We ran DFT-HSE06 on Cr(SO4)2 (space group P1) and found that its calculated electronic band gap is 0.55 eV.